Calculated properties

With DD-PBE0, we obtain for O interstitial in amorphous In2O3 (at a site where it rests at charge 0 as a peroxide ion, with O bonded to In at 2.20 Å, In at 2.49 Å, In at 2.58 Å, In at 2.65 Å, and O bonded to In at 2.21 Å, In at 2.27 Å, In at 2.31 Å) (remark: a learned potential made the glass; not checked against measurements, and a related check on crystals missed; a single hole may be bound too weakly; one site in one model) an effective Hubbard correlation energy U of the defect of -0.96 eV.